Calculated properties

Calculations on Ir3AuZn4 in I4/mmm with r2SCAN yield a minimum Ir–Zn interatomic distance of 2.57 Å and a minimum Au–Zn interatomic distance of 2.66 Å. With r2SCAN, we obtain for V4ZnC2S in P-6m2 a free-carrier plasma energy without interband screening of 3.27 eV, a smallest principal Drude plasma energy ħω_p of 3.17 eV, a lowest volume plasmon energy E_p of 22.04 eV, a solar absorptance of an opaque sample of 42 %, a daylight transmission at 10 nm thickness of 22 % and a spectral width of the hyperbolic regime of 0.00 eV. Calculations on Mg3Au4Ga2 in C2/m with r2SCAN yield a volume-normalized absorption cross section of a small nanosphere in water (400–700 nm) of 16 μm²/μm³ and a volume-normalized absorption cross section of a small nanosphere in water (700–1350 nm) of 2.5 μm²/μm³. Calculations on HfZr3 in P63/mmc with r2SCAN yield a CIELAB lightness L* of 83, a CIE 1976 a* coordinate of -2, a b* of 2 and a C* (CIELAB color) of 3.